Computed values

Within r²SCAN with spin–orbit coupling, holes in BaAs₂O₆ in #162 is found to have a S at carrier concentration 1e+18 cm⁻³ and T = 900 K of 882 uV/K, a S at carrier concentration 1e+19 cm⁻³ and T = 900 K of 684 uV/K, a S at carrier concentration 1e+20 cm⁻³ and T = 900 K of 485 uV/K and a S at carrier concentration 1e+21 cm⁻³ and T = 900 K of 287 uV/K. Conduction-band electrons in Ga₂TeS₂ in #109 was studied in r²SCAN with spin–orbit coupling, where its S at carrier concentration 1e+18 cm⁻³ and T = 900 K equals -683 uV/K, its S at carrier concentration 1e+19 cm⁻³ and T = 900 K equals -485 uV/K, its S at carrier concentration 1e+20 cm⁻³ and T = 900 K equals -290 uV/K and its S at carrier concentration 1e+21 cm⁻³ and T = 900 K equals -114 uV/K. Within HSE06 with spin–orbit coupling, holes in KLaPdO₃ (potassium lanthanum palladium oxide) in #12 is found to have a S at carrier concentration 1e+18 cm⁻³ and T = 900 K of 823 uV/K, a S at carrier concentration 1e+19 cm⁻³ and T = 900 K of 625 uV/K, a S at carrier concentration 1e+20 cm⁻³ and T = 900 K of 426 uV/K and a S at carrier concentration 1e+21 cm⁻³ and T = 900 K of 225 uV/K. Within r²SCAN with spin–orbit coupling, holes in mullite-type Bi₂Al₄O₉ is found to have a S at carrier concentration 1e+18 cm⁻³ and T = 900 K of 786 uV/K, a S at carrier concentration 1e+19 cm⁻³ and T = 900 K of 588 uV/K, a S at carrier concentration 1e+20 cm⁻³ and T = 900 K of 390 uV/K and a S at carrier concentration 1e+21 cm⁻³ and T = 900 K of 198 uV/K. Electrons in Sc3VO7 in C2221 was studied in r²SCAN with spin–orbit coupling, where its S at carrier concentration 1e+18 cm⁻³ and T = 900 K equals -780 uV/K, its S at carrier concentration 1e+19 cm⁻³ and T = 900 K equals -582 uV/K, its S at carrier concentration 1e+20 cm⁻³ and T = 900 K equals -384 uV/K and its S at carrier concentration 1e+21 cm⁻³ and T = 900 K equals -194 uV/K. Holes in BaCa₂O₃ (barium calcium oxide) in #164 was studied in HSE06 with spin–orbit coupling, where its S at carrier concentration 1e+18 cm⁻³ and T = 900 K equals 844 uV/K, its S at carrier concentration 1e+19 cm⁻³ and T = 900 K equals 646 uV/K, its S at carrier concentration 1e+20 cm⁻³ and T = 900 K equals 449 uV/K and its S at carrier concentration 1e+21 cm⁻³ and T = 900 K equals 260 uV/K. Within r²SCAN with spin–orbit coupling, holes in Mg₅CdS₆ (magnesium cadmium sulfide) in #12 is found to have a S at carrier concentration 1e+18 cm⁻³ and T = 900 K of 742 uV/K, a S at carrier concentration 1e+19 cm⁻³ and T = 900 K of 544 uV/K, a S at carrier concentration 1e+20 cm⁻³ and T = 900 K of 352 uV/K and a S at carrier concentration 1e+21 cm⁻³ and T = 900 K of 188 uV/K. Within HSE06 with spin–orbit coupling, conduction-band electrons in SnSe₂ (tin selenide) in #166 is found to have a S at carrier concentration 1e+18 cm⁻³ and T = 900 K of -422 uV/K, a S at carrier concentration 1e+19 cm⁻³ and T = 900 K of -400 uV/K, a S at carrier concentration 1e+20 cm⁻³ and T = 900 K of -214 uV/K and a S at carrier concentration 1e+21 cm⁻³ and T = 900 K of -71 uV/K. Holes in MgCd₄Se₅ (magnesium cadmium selenide) in #82 was studied in r²SCAN with spin–orbit coupling, where its S at carrier concentration 1e+18 cm⁻³ and T = 900 K equals 696 uV/K, its S at carrier concentration 1e+19 cm⁻³ and T = 900 K equals 498 uV/K, its S at carrier concentration 1e+20 cm⁻³ and T = 900 K equals 304 uV/K and its S at carrier concentration 1e+21 cm⁻³ and T = 900 K equals 136 uV/K. Within HSE06 with spin–orbit coupling, conduction-band electrons in Ca₂Bi₂O₂S₃ in #12 is found to have a S at carrier concentration 1e+18 cm⁻³ and T = 900 K of -695 uV/K, a S at carrier concentration 1e+19 cm⁻³ and T = 900 K of -497 uV/K, a S at carrier concentration 1e+20 cm⁻³ and T = 900 K of -298 uV/K and a S at carrier concentration 1e+21 cm⁻³ and T = 900 K of -100 uV/K. Within r²SCAN with spin–orbit coupling, holes in SbSBr in Pnma is found to have a S at carrier concentration 1e+18 cm⁻³ and T = 900 K of 783 uV/K, a S at carrier concentration 1e+19 cm⁻³ and T = 900 K of 585 uV/K, a S at carrier concentration 1e+20 cm⁻³ and T = 900 K of 389 uV/K and a S at carrier concentration 1e+21 cm⁻³ and T = 900 K of 205 uV/K. Conduction-band electrons in Sr₃Zr₂O₇ (strontium zirconium oxide) in #139 was studied in r²SCAN with spin–orbit coupling, where its S at carrier concentration 1e+18 cm⁻³ and T = 900 K equals -609 uV/K, its S at carrier concentration 1e+19 cm⁻³ and T = 900 K equals -411 uV/K, its S at carrier concentration 1e+20 cm⁻³ and T = 900 K equals -220 uV/K and its S at carrier concentration 1e+21 cm⁻³ and T = 900 K equals -70 uV/K. Electrons in Ag6SbAsS6 in R3 was studied in r²SCAN with spin–orbit coupling, where its S at carrier concentration 1e+18 cm⁻³ and T = 900 K equals -661 uV/K, its S at carrier concentration 1e+19 cm⁻³ and T = 900 K equals -466 uV/K, its S at carrier concentration 1e+20 cm⁻³ and T = 900 K equals -274 uV/K and its S at carrier concentration 1e+21 cm⁻³ and T = 900 K equals -110 uV/K. Within DFT-HSE06, holes in LiDyS2 in R-3m is found to have a S at carrier concentration 1e+18 cm⁻³ and T = 900 K of 708 uV/K, a S at carrier concentration 1e+19 cm⁻³ and T = 900 K of 510 uV/K, a S at carrier concentration 1e+20 cm⁻³ and T = 900 K of 315 uV/K and a S at carrier concentration 1e+21 cm⁻³ and T = 900 K of 150 uV/K. Within HSE06 with spin–orbit coupling, conduction-band electrons in YMoN₃ (yttrium molybdenum nitride) in #40 is found to have a S at carrier concentration 1e+18 cm⁻³ and T = 900 K of -650 uV/K, a S at carrier concentration 1e+19 cm⁻³ and T = 900 K of -452 uV/K, a S at carrier concentration 1e+20 cm⁻³ and T = 900 K of -255 uV/K and a S at carrier concentration 1e+21 cm⁻³ and T = 900 K of -77 uV/K. Within r²SCAN with spin–orbit coupling, conduction-band electrons in Li₄SeO₅ in #15 is found to have a S at carrier concentration 1e+18 cm⁻³ and T = 900 K of -606 uV/K, a S at carrier concentration 1e+19 cm⁻³ and T = 900 K of -408 uV/K, a S at carrier concentration 1e+20 cm⁻³ and T = 900 K of -218 uV/K and a S at carrier concentration 1e+21 cm⁻³ and T = 900 K of -71 uV/K.